DFT results

We ran HSE06 on r2SCAN geometries on an O atom (bonded to 3 Ga; 3.08 Å from the defect) at an O vacancy holding one H (charge -1; as H on metal; the missing O was bonded to 3 In and 1 Ga; nearest metals Ga at 1.5 Å, In at 2.4 Å, In at 2.4 Å, In at 2.5 Å and Ga at 3.6 Å) in amorphous In-Ga oxide (In:Ga = 1:1) (remark: such values missed their lab check; a learned potential made the glass; it may ionize in a larger cell; metals trap two of the electrons, and in HSE06 such forms are almost never as stable as charge +1) and found that its C_Q(¹⁷O) is 7.16 MHz.
We ran HSE06 on r2SCAN geometries on an O atom (neighbours In at 2.17 Å (which has 5 O), In at 2.20 Å (5 O), In at 2.29 Å (5 O), In at 2.45 Å (5 O); 2.4 Å from the defect) at an O vacancy (charge +2; the missing O was bonded to 3 In; nearest metals In at 2.5 Å, In at 2.6 Å, In at 2.6 Å, In at 3.4 Å and In at 3.4 Å) in indium zinc oxide (amorphous, 5 In per 1 Zn) (remark: such values missed their lab check; a learned potential made the glass) and found that its C_Q(¹⁷O) is 2.76 MHz and its electric field gradient asymmetry parameter is 0.59.
When an O atom (bonded to 1 In, 1 Ga and 1 Zn; 3.44 Å from the defect) at an O vacancy (charge +2; the missing O was bonded to 1 In, 1 Ga and 1 Zn; nearest metals Zn at 2.2 Å, In at 2.4 Å, Ga at 2.7 Å, Ga at 3.2 Å and Ga at 3.8 Å) in amorphous In-Ga-Zn oxide (In:Ga:Zn = 1:4:1) is calculated with HSE06 on r2SCAN geometries (remark: such values missed their lab check; a learned potential made the glass), the C_Q(¹⁷O) is 6.25 MHz.
We ran HSE06 on r2SCAN geometries on an O atom (bonded to 3 In and 1 Ga; 3.30 Å from the defect) at an O vacancy holding two H (charge +2; as one H on metal and a hydroxyl; the missing O was bonded to 3 In and 1 Ga; nearest metals In at 2.1 Å, Ga at 2.2 Å, In at 2.2 Å, In at 2.5 Å and In at 3.4 Å) in indium gallium oxide (amorphous, 3 In per 1 Ga) (remark: such values missed their lab check; a learned potential made the glass) and found that its C_Q(¹⁷O) is -3.24 MHz.
We ran LAK on r2SCAN geometries on an O atom (bonded to 2 In and 1 Ga; 3.27 Å from the defect) at an O vacancy holding two H (charge 0; as two H on metals; the missing O was bonded to 2 In and 1 Ga; nearest metals Ga at 2.0 Å, In at 2.0 Å, In at 2.2 Å, Ga at 3.2 Å and Ga at 3.4 Å) in amorphous In-Ga-Zn oxide (In:Ga:Zn = 3:2:1) (remark: such values missed their lab check; a learned potential made the glass) and found that its C_Q(¹⁷O) is 5.33 MHz.
We ran r2SCAN with semicore states on an O atom (bonded to 1 Ga and 2 Zn at 1.88 to 1.92 Å) in gallium zinc oxide (amorphous, 1 Ga per 1 Zn) (defect-free, quenched sample 6) (remark: such values missed their lab check; a learned potential made the glass) and found that its C_Q(¹⁷O) is 4.35 MHz.
We ran LAK on r2SCAN geometries on an O atom (bonded to 2 In and 1 Ga; 3.83 Å from the defect) at an O vacancy (charge 0; the missing O was bonded to 3 In and 1 Zn; nearest metals Zn at 1.5 Å, In at 2.1 Å, In at 2.1 Å, In at 2.6 Å and In at 3.5 Å) in amorphous In-Ga-Zn oxide (In:Ga:Zn = 2:1:1) (remark: such values missed their lab check; a learned potential made the glass; it may ionize in a larger cell) and found that its C_Q(¹⁷O) is 4.95 MHz.
When an O atom (bonded to 2 Ga; to 3 Ga without the defect; 3.03 Å from the defect) at interstitial H (charge +1; as a hydroxyl; nearest metals Ga at 2.4 Å, Ga at 2.5 Å, Ga at 2.9 Å, Ga at 3.0 Å and Ga at 3.0 Å) in gallium zinc oxide (amorphous, 5 Ga per 1 Zn) is calculated with LAK on r2SCAN geometries (remark: such values missed their lab check; a learned potential made the glass), the C_Q(¹⁷O) is 5.03 MHz.
When an O atom (bonded to 1 In and 3 Zn at 2.02 to 2.30 Å) in indium zinc oxide (amorphous, 1 In per 5 Zn) (defect-free, quenched sample 3) is calculated with LAK on r2SCAN geometries (remark: such values missed their lab check; a learned potential made the glass; the sign means little, as η is near 1), the C_Q(¹⁷O) is -2.30 MHz.
We ran r²SCAN on an O atom (bonded to 1 In, 1 Ga and 2 Zn; 2.63 Å from the defect) at an O vacancy holding one H (charge -1; as H on metal; the missing O was bonded to 1 Ga and 2 Zn; nearest metals Zn at 1.6 Å, Ga at 1.7 Å, Zn at 2.1 Å, Zn at 3.2 Å and Ga at 3.3 Å) in amorphous multicomponent oxide with In, Ga and Zn cations in a mole ratio of 1:1:2 (remark: such values missed their lab check; a learned potential made the glass; it may ionize in a larger cell; metals trap two of the electrons, and in HSE06 such forms are almost never as stable as charge +1) and found that its C_Q(¹⁷O) is -2.54 MHz and its electric field gradient asymmetry parameter is 0.53.
We ran HSE06 on r2SCAN geometries on an O atom (bonded to 1 In, 1 Ga and 1 Zn; 3.07 Å from the defect) at an O vacancy holding two H (charge 0; as two H on metals; the missing O was bonded to 1 Ga and 3 Zn; nearest metals Zn at 1.9 Å, Zn at 2.0 Å, Zn at 2.5 Å, Ga at 3.2 Å and Zn at 3.3 Å) in amorphous multicomponent oxide with In, Ga and Zn cations in a mole ratio of 2:1:3 (remark: such values missed their lab check; a learned potential made the glass) and found that its C_Q(¹⁷O) is 5.95 MHz.
When an O atom (bonded to 3 Ga; 3.11 Å from the defect) at an O vacancy (charge 0; the missing O was bonded to 2 Ga and 2 Zn; nearest metals Zn at 2.1 Å, Ga at 2.2 Å, Ga at 2.2 Å, Zn at 2.3 Å and Ga at 3.5 Å) in gallium zinc oxide (amorphous, 2 Ga per 1 Zn) is calculated with r²SCAN (remark: such values missed their lab check; a learned potential made the glass; the sign means little, as η is near 1), the C_Q(¹⁷O) is 4.07 MHz and the electric field gradient asymmetry parameter is 0.92.
When an O atom (bonded to 1 Ga and 3 Zn; 3.98 Å from the defect) at interstitial H (charge -1; as a hydroxyl; nearest metals Ga at 2.3 Å, Ga at 2.5 Å, Ga at 2.5 Å, Zn at 3.0 Å and Zn at 3.5 Å) in gallium zinc oxide (amorphous, 1 Ga per 2 Zn) is calculated with r²SCAN (remark: such values missed their lab check; a learned potential made the glass; metals trap two of the electrons, and in HSE06 such forms are almost never as stable as charge +1), the C_Q(¹⁷O) is 3.13 MHz and the electric field gradient asymmetry parameter is 0.38.
We ran HSE06 on r2SCAN geometries on an O atom (bonded to 2 In and 2 Zn; to 2 In and 1 Zn without the defect; 2.96 Å from the defect) at two interstitial H from a split H2 (charge 0; as one H on metal and a hydroxyl; the metals nearest to either H are Zn at 1.6 Å, Zn at 1.7 Å, In at 2.6 Å, Zn at 2.6 Å and In at 2.6 Å) in indium zinc oxide (amorphous, 2 In per 1 Zn) (remark: such values missed their lab check; a learned potential made the glass) and found that its C_Q(¹⁷O) is 3.81 MHz.
When an O atom (bonded to 3 Ga; 2.45 Å from the defect) at an O vacancy (charge 0; the missing O was bonded to 2 Ga and 1 Zn; nearest metals Ga at 0.9 Å, Ga at 2.0 Å, Zn at 2.2 Å, Zn at 2.9 Å and Ga at 3.2 Å) in amorphous multicomponent oxide with In, Ga and Zn cations in a mole ratio of 2:3:1 is calculated with HSE06 on r2SCAN geometries (remark: such values missed their lab check; a learned potential made the glass; includes a lasting rearrangement of the glass), the C_Q(¹⁷O) is 5.52 MHz.
We ran r²SCAN on an O atom (bonded to 2 In and 1 Ga; 3.87 Å from the defect) at an O vacancy (charge +2; the missing O was bonded to 4 In; nearest metals In at 2.3 Å, In at 2.3 Å, In at 2.5 Å, In at 2.7 Å and Ga at 3.8 Å) in indium gallium oxide (amorphous, 2 In per 1 Ga) (remark: such values missed their lab check; a learned potential made the glass) and found that its C_Q(¹⁷O) is 5.14 MHz and its electric field gradient asymmetry parameter is 0.37.
We ran HSE06 on r2SCAN geometries on an O atom (bonded to 3 Ga; 3.03 Å from the defect) at interstitial H (charge -1; as a hydroxyl; nearest metals Ga at 2.4 Å, Ga at 2.4 Å, Ga at 2.9 Å, Ga at 3.3 Å and Ga at 3.4 Å) in a-Ga₂O₃ (remark: such values missed their lab check; a learned potential made the glass; metals trap two of the electrons; includes a lasting rearrangement of the glass) and found that its C_Q(¹⁷O) is 6.29 MHz.
When an O atom (bonded to 3 In at 2.05 to 2.14 Å) in amorphous multicomponent oxide with In, Ga and Zn cations in a mole ratio of 4:1:1 (defect-free, quenched sample 5) is calculated with r2SCAN with semicore states (remark: such values missed their lab check; a learned potential made the glass), the C_Q(¹⁷O) is 2.97 MHz.
We ran HSE06 on r2SCAN geometries on an O atom (bonded to 4 In; 3.23 Å from the defect) at interstitial H (charge +1; as a hydroxyl; nearest metals In at 2.5 Å, In at 2.6 Å, In at 2.7 Å, In at 2.8 Å and In at 3.0 Å) in a-In₂O₃ (remark: such values missed their lab check; a learned potential made the glass) and found that its C_Q(¹⁷O) is -3.40 MHz.
We ran HSE06 on r2SCAN geometries on an O atom (bonded to 3 In and 1 Zn; 3.53 Å from the defect) at interstitial H (charge -1; as H on metal; nearest metals In at 1.8 Å, Zn at 2.5 Å, Zn at 2.6 Å, Zn at 2.7 Å and Zn at 3.2 Å) in amorphous In-Zn oxide (In:Zn = 1:3) (remark: such values missed their lab check; a learned potential made the glass; usually not the lowest form at this charge) and found that its C_Q(¹⁷O) is -2.76 MHz.
We ran LAK on r2SCAN geometries on an O atom (bonded to 4 In at 2.09 to 2.53 Å) in amorphous multicomponent oxide with In, Ga and Zn cations in a mole ratio of 10:1:1 (defect-free, quenched sample 5) (remark: such values missed their lab check; a learned potential made the glass) and found that its C_Q(¹⁷O) is 2.64 MHz.
When an O atom (bonded to 1 In, 1 Ga and 1 Zn; 3.28 Å from the defect) at an O vacancy holding one H (charge -1; as H on metal; the missing O was bonded to 2 In, 1 Ga and 1 Zn; nearest metals In at 1.8 Å, Zn at 1.9 Å, Ga at 2.3 Å, In at 2.6 Å and Zn at 3.0 Å) in a-InGaZnO₄ is calculated with HSE06 on r2SCAN geometries (remark: such values missed their lab check; a learned potential made the glass; it may ionize in a larger cell; metals trap two of the electrons, and in HSE06 such forms are almost never as stable as charge +1), the C_Q(¹⁷O) is 4.29 MHz.
When an O atom (bonded to 2 Ga and 1 Zn; 3.63 Å from the defect) at interstitial H (charge -1; as a hydroxyl; nearest metals In at 2.5 Å, Zn at 2.6 Å, In at 2.7 Å, In at 2.7 Å and Zn at 2.8 Å) in amorphous In-Ga-Zn oxide (In:Ga:Zn = 1:2:1) is calculated with LAK on r2SCAN geometries (remark: such values missed their lab check; a learned potential made the glass; it may ionize in a larger cell; metals trap two of the electrons, and in HSE06 such forms are almost never as stable as charge +1; includes a lasting rearrangement of the glass), the C_Q(¹⁷O) is 4.70 MHz.
When an O atom (bonded to 1 In and 3 Zn; 3.86 Å from the defect) at an O vacancy holding two H (charge +2; as one H on metal and a hydroxyl; the missing O was bonded to 1 In and 3 Zn; nearest metals Zn at 1.7 Å, In at 1.9 Å, Zn at 2.2 Å, Zn at 2.7 Å and In at 3.3 Å) in amorphous In-Zn oxide (In:Zn = 1:2) is calculated with HSE06 on r2SCAN geometries (remark: such values missed their lab check; a learned potential made the glass), the C_Q(¹⁷O) is 3.84 MHz.
We ran r²SCAN on an O atom (bonded to 2 Ga and 1 Zn; 2.98 Å from the defect) at an O vacancy holding one H (charge +1; as H on metal; the missing O was bonded to 1 Ga and 3 Zn; nearest metals Ga at 1.8 Å, Zn at 2.0 Å, Zn at 2.5 Å, Zn at 2.7 Å and Ga at 3.2 Å) in amorphous Ga-Zn oxide (Ga:Zn = 1:5) (remark: such values missed their lab check; a learned potential made the glass) and found that its C_Q(¹⁷O) is 4.95 MHz and its electric field gradient asymmetry parameter is 0.52.
We ran r²SCAN on an O atom (bonded to 3 Ga; 4.00 Å from the defect) at an O vacancy holding one H (charge +1; as H on metal; the missing O was bonded to 4 Ga; nearest metals Ga at 1.9 Å, Ga at 2.2 Å, Ga at 2.3 Å, Ga at 2.5 Å and Ga at 3.3 Å) in indium gallium oxide (amorphous, 1 In per 5 Ga) (remark: such values missed their lab check; a learned potential made the glass) and found that its C_Q(¹⁷O) is 2.76 MHz and its electric field gradient asymmetry parameter is 0.60.
We ran HSE06 on r2SCAN geometries on an O atom (bonded to 1 Ga and 3 Zn; 2.62 Å from the defect) at interstitial H (charge +1; as a hydroxyl; nearest metals Zn at 2.4 Å, Ga at 2.4 Å, In at 2.4 Å, In at 2.5 Å and Zn at 2.6 Å) in amorphous multicomponent oxide with In, Ga and Zn cations in a mole ratio of 5:1:3 (remark: such values missed their lab check; a learned potential made the glass; the sign means little, as η is near 1) and found that its C_Q(¹⁷O) is 2.88 MHz.
We ran r2SCAN with semicore states on an O atom (bonded to 3 In and 1 Zn at 2.06 to 2.19 Å) in amorphous multicomponent oxide with In, Ga and Zn cations in a mole ratio of 2:1:2 (defect-free, quenched sample 5) (remark: such values missed their lab check; a learned potential made the glass) and found that its C_Q(¹⁷O) is -2.64 MHz.
When an O atom (bonded to 1 In, 2 Ga and 1 Zn; 3.92 Å from the defect) at an O vacancy holding one H (charge +1; as H on metal; the missing O was bonded to 3 In and 1 Zn; nearest metals In at 2.2 Å, In at 2.5 Å, Zn at 2.5 Å, In at 2.5 Å and In at 3.0 Å) in amorphous multicomponent oxide with In, Ga and Zn cations in a mole ratio of 1:3:6 is calculated with r²SCAN (remark: such values missed their lab check; a learned potential made the glass), the C_Q(¹⁷O) is -1.49 MHz and the electric field gradient asymmetry parameter is 0.74.
We ran HSE06 on r2SCAN geometries on an O atom (bonded to 1 In and 3 Zn; 3.78 Å from the defect) at interstitial H (charge -1; as a hydroxyl; nearest metals Zn at 2.5 Å, Zn at 2.5 Å, Zn at 2.5 Å, Zn at 2.8 Å and Ga at 3.2 Å) in amorphous multicomponent oxide with In, Ga and Zn cations in a mole ratio of 1:1:4 (remark: such values missed their lab check; a learned potential made the glass; it may ionize in a larger cell; metals trap two of the electrons, and in HSE06 such forms are almost never as stable as charge +1) and found that its C_Q(¹⁷O) is 1.78 MHz.